Simulation summary

formula; system; method; remark; NQCC C_Q for ¹⁷O [MHz]
non-crystalline InGaZnO4 formed by cooling at 3 kelvin per picosecond; O atom (bonded to 2 In and 1 Ga at 1.84 to 2.15 Å), non-defective cell, melt-quench realization 3; r2SCAN with semicore states; "such values missed their lab check; a learned potential made the glass"; 5.21